r²SCAN run on CrNbO4 in I-4m2 finished: maximum site-projected spin moment = 2.859 μ_B
rev-vdW-DF2 run on NbMoS2Se2 in P3m1, Cl_Se (next to 3 Mo), site fraction 1/8 (remark: doubtful: the average over energy may be far from the value at the Fermi level itself, and can even change the other way) finished: density of states N(E) averaged over approximately E_F ± 0.4 eV = 0.449 states/eV per atom
GGA-PBE run on MgZn3S2Se2 in P3m1, (11-20) slab, 6.0 Å thick film finished: electron affinity (EA) = 3.55 eV
rigid-ion Morse (force field) run on Li4SiGeO6 in Cm finished: B_0 = 71 GPa